Within r²SCAN, a 2D sheet of MoSSe (under an in-plane biaxial strain of -3%) is found to have a ΔE vs. the undeformed cell of 29.53 meV atom⁻¹ and a mean normal membrane stress (tension positive) of -5.356 N/m. YScInN3 (space group Imm2) (-0.8% biaxial strain in the (001) plane) was studied in PBEsol, where its ΔE vs. the undeformed cell equals 2.233 meV atom⁻¹ and its avg. in-plane stress (+ = tension) equals -3.184 GPa. α-Zr (space group P63/mmc) (-0.5% uniaxial strain along [0001]) was studied in EAM (force field), where its ΔE vs. the undeformed cell equals 0.212 meV atom⁻¹ and its axial stress under uniaxial loading (tensile positive) equals -0.577 GPa. Within Stillinger-Weber (force field), ordered Cd0.75Hg0.25Te (space group #215) (under biaxial strain of -1% in the (001) plane) is found to have a ΔE vs. the undeformed cell of 1.275 meV atom⁻¹ and an avg. in-plane stress (+ = tension) of -0.608 GPa. MnP-type NiSi (space group #62) (under biaxial strain of +1.6% in the (001) plane) was studied in MACE-MPA-0 (machine-learned potential), where its ΔE vs. the undeformed cell equals 4.623 meV atom⁻¹ and its avg. in-plane stress (+ = tension) equals 3.717 GPa. PbHfO3 (space group #99) (-1.6% uniaxial deformation along [001]) was studied in PET-OMat-S (machine-learned potential), where its ΔE vs. the undeformed cell equals 2.033 meV atom⁻¹ and its axial stress under uniaxial loading (tensile positive) equals -2.979 GPa. Within PET-OMat-S (machine-learned potential), RuNi (space group #166) (under biaxial strain of -0.8% in the (0001) plane) is found to have a ΔE vs. the undeformed cell of 2.663 meV atom⁻¹ and an avg. in-plane stress (+ = tension) of -4.372 GPa. Within MACE-MPA-0 (machine-learned potential), Hg-1223 (HgBa2Ca2Cu3O8) (+1.6% uniaxial deformation along [100]) is found to have a ΔE vs. the undeformed cell of 1.730 meV atom⁻¹ and an axial stress under uniaxial loading (tensile positive) of 2.221 GPa. Within LDA, hexagonal LaCl3 (space group P63/m) (-0.8% biaxial strain in the (0001) plane) is found to have a ΔE vs. the undeformed cell of 0.502 meV atom⁻¹ and an avg. in-plane stress (+ = tension) of -0.397 GPa. NaCd (space group #59) (+2.4% uniaxial deformation along [100]) was studied in MACE-MPA-0 (machine-learned potential) (remark: doubtful: it relaxed to a cell whose proportions differ from the given one's by over 8%), where its ΔE vs. the undeformed cell equals 0.173 meV atom⁻¹ and its axial stress under uniaxial loading (tensile positive) equals 0.079 GPa. Within rigid-ion Morse (force field), Sc2Ti2O7 (space group #12) (+1.5% biaxial strain parallel to (010), zero out-of-plane strain) is found to have a ΔE vs. the undeformed cell of 5.878 meV atom⁻¹ and an avg. in-plane stress (+ = tension) of 4.567 GPa. Within PBEsol, MgZnSi2O6 (space group #8) (under biaxial strain of +1.5% in the (100) plane) is found to have a ΔE vs. the undeformed cell of 4.218 meV atom⁻¹ and an avg. in-plane stress (+ = tension) of 4.502 GPa. monoclinic LiYO2 (-2.4% uniaxial deformation along [010]) was studied in PET-OMAD-S (machine-learned potential), where its ΔE vs. the undeformed cell equals 2.950 meV atom⁻¹ and its axial stress under uniaxial loading (tensile positive) equals -3.049 GPa. 1T-SnSe2 (shear strain of +1.5% between the [1-100] and [11-20] directions) was studied in LDA, where its ΔE vs. the undeformed cell equals 0.665 meV atom⁻¹ and its shear stress component equals 0.580 GPa. Within PBEsol, Pb5S3Se2 (space group R-3m) (+4.5% biaxial strain in the (0001) plane, other dimensions held) is found to have a ΔE vs. the undeformed cell of 38.77 meV atom⁻¹ and an avg. in-plane stress (+ = tension) of 4.760 GPa. Within PBEsol, Sr2ZnN2 (space group #139) (under biaxial strain of +1% in the (100) plane) is found to have a ΔE vs. the undeformed cell of 1.890 meV atom⁻¹ and an avg. in-plane stress (+ = tension) of 1.683 GPa. Within LDA, zinc-blende GaSb (+2% uniaxial deformation along [110]) is found to have a ΔE vs. the undeformed cell of 2.579 meV atom⁻¹ and an axial stress under uniaxial loading (tensile positive) of 1.444 GPa. Within PBE, LiSbO3 (space group #148) (under biaxial strain of -3% in the (11-20) plane) is found to have a ΔE vs. the undeformed cell of 9.767 meV atom⁻¹ and an avg. in-plane stress (+ = tension) of -4.435 GPa. SrAl2Si2 (space group #164) (+1% uniaxial deformation along [0001]) was studied in CHGNet 0.3.0 (machine-learned potential), where its ΔE vs. the undeformed cell equals 0.196 meV atom⁻¹ and its axial stress under uniaxial loading (tensile positive) equals 0.118 GPa. Within vdW-DF-cx, 4H-Ag (space group P63/mmc) (-1.2% biaxial strain in the (0001) plane) (remark: doubtful) is found to have a ΔE vs. the undeformed cell of 3.920 meV atom⁻¹. WVS2Te2 (space group #156) (under biaxial strain of +3% in the (0001) plane) was studied in r2SCAN+rVV10 (remark: doubtful: it includes the strain energy of another functional's geometry), where its ΔE vs. the undeformed cell equals 1.748 meV atom⁻¹. Within PET-OMat-S (machine-learned potential), PtPd2NiGe4 (space group Pm) (-1.5% biaxial strain in the (001) plane) is found to have a ΔE vs. the undeformed cell of 3.856 meV atom⁻¹ and an avg. in-plane stress (+ = tension) of -2.540 GPa. Within MACE-MPA-0 (machine-learned potential), Cs2PdI6 (space group #139) (+1% biaxial strain parallel to (001), zero out-of-plane strain) is found to have a ΔE vs. the undeformed cell of 0.677 meV atom⁻¹ and an avg. in-plane stress (+ = tension) of 0.229 GPa. cubic BaTiO3 (space group #221) (under biaxial strain of -1.5% in the (001) plane) was studied in PBE, where its ΔE vs. the undeformed cell equals 6.229 meV atom⁻¹ and its avg. in-plane stress (+ = tension) equals -5.000 GPa.